First-principles data

Crystal	Symmetry	Method	Result
HgCd2SeS2	Cmc2_1, orthorhombic	r2SCAN+rVV10	elastic constant C11 79.8 GPa; elastic constant C12 52.3 GPa; elastic constant C13 44.6 GPa; elastic constant C22 79.5 GPa; elastic constant C23 44.6 GPa; elastic constant C33 91.6 GPa
CuPtS4	C2/c, monoclinic	r2SCAN+rVV10	elastic constant C46 -1.9 GPa
YAg3P2S8	C2/c	r2SCAN	elastic constant C46 -7.8 GPa
AcRhTeO6	P312, trigonal	r2SCAN	elastic constant C11 235 GPa; elastic constant C12 137 GPa; elastic constant C13 98.2 GPa; elastic constant C33 176 GPa; elastic constant C44 58.5 GPa; elastic constant C15 21.6 GPa
YSc2NiCu2Al3	Amm2, orthorhombic	r2SCAN	elastic constant C11 127 GPa; elastic constant C12 80.2 GPa; elastic constant C13 89.4 GPa; elastic constant C22 161 GPa; elastic constant C23 61.0 GPa; elastic constant C33 155 GPa
Nb6RhPt5	Immm	r2SCAN	elastic constant C11 332 GPa; elastic constant C12 166 GPa; elastic constant C13 231 GPa; elastic constant C22 438 GPa; elastic constant C23 166 GPa; elastic constant C33 332 GPa
Rh7Pt	Fm-3m	r2SCAN	elastic constant C11 438 GPa; elastic constant C12 205 GPa; elastic constant C44 184 GPa
Y2ZrN3	P-3m1, trigonal	r2SCAN	elastic constant C11 390 GPa; elastic constant C12 101 GPa; elastic constant C13 105 GPa; elastic constant C33 397 GPa; elastic constant C44 152 GPa; elastic constant C14 8.8 GPa
Ca2LaAgTe4	P2/m	r2SCAN+rVV10	elastic constant C46 5.5 GPa
Ca8ZnGa2	C2/m	r2SCAN	elastic constant C44 27.4 GPa; elastic constant C55 11.2 GPa; elastic constant C66 25.5 GPa; elastic constant C15 -4.8 GPa; elastic constant C25 0.4 GPa; elastic constant C35 -0.6 GPa
Ca7Si3N2	P2/m	r2SCAN	elastic constant C11 96.9 GPa; elastic constant C12 28.8 GPa; elastic constant C13 29.5 GPa; elastic constant C22 125 GPa; elastic constant C23 27.9 GPa; elastic constant C33 85.8 GPa
C2H5N3NaO4PS	P-1	r2SCAN+rVV10	elastic constant C45 3.2 GPa; elastic constant C46 -1.2 GPa; elastic constant C56 0.4 GPa